* HfZrO4 (#4): r²SCAN, of the electrons alone, at long wavelengths real part of the refractive index 2.207, linear birefringence 0.059
* GeSi2O6 (P31): r²SCAN, of the electrons alone, at long wavelengths real part of the refractive index 1.597, linear birefringence 0.013
* La2WO6 (P212121): r²SCAN, of the electrons alone, at long wavelengths real part of the refractive index 2.100, linear birefringence 0.033
* Li2ZrTeO6 (#146): r²SCAN, of the electrons alone, at long wavelengths real part of the refractive index 1.990, linear birefringence 0.042
* K2Se3 (#36): r²SCAN, of the electrons alone real part of the refractive index 2.401, linear birefringence 0.918
* Pb2OF2 (#137): r²SCAN, of the electrons alone, at long wavelengths real part of the refractive index 1.985, linear birefringence 0.047
* CuN3 (Cmcm): r²SCAN, of the electrons alone, at long wavelengths real part of the refractive index 2.407, linear birefringence 1.308
* BaHgO2 (#18): PBEsol, of the electrons alone real part of the refractive index 2.101, linear birefringence 0.208
* Ba3Lu4(PO4)6 (#4): r²SCAN, of the electrons alone, at long wavelengths real part of the refractive index 1.685, linear birefringence 0.011
* La2MgZrO6 (P21/m): r²SCAN, of the electrons alone, at long wavelengths real part of the refractive index 2.094, linear birefringence 0.050
* BaAg2GeS4 (#121): r²SCAN, of the electrons alone, at long wavelengths real part of the refractive index 2.451, linear birefringence 0.218
* CaCl2 (Pa-3): r²SCAN, of the electrons alone real part of the refractive index 1.690, linear birefringence 0.000 [measured: CaCl2 (phase not stated): refractive index = 1.52 (orthorhombic)]